Within optB88-vdW//rev-vdW-DF2, the reaction MoHCp(CO)3* → MoH(CO)3* + (Cp)* on Mo(110) (remark: the same calculation in rev-vdW-DF2 missed its lab check; it probably has a faster way to split; only an estimate, as no saddle converged; further bonds break past the saddle) is found to have an activation energy (E$_a$) relative to the adsorbed reactant state of 2.41 eV and a transition-state energy relative to the gas-phase reactant of -2.82 eV.
Within RPBE//rev-vdW-DF2, RuO$_3$* → RuO$_2$* + O* on Ru(0001) (remark: the saddle has no imaginary mode on a rigid slab) is found to have an activation energy (E$_a$) relative to the adsorbed reactant state of 0.48 eV and a transition-state energy relative to the gas-phase reactant of -3.08 eV.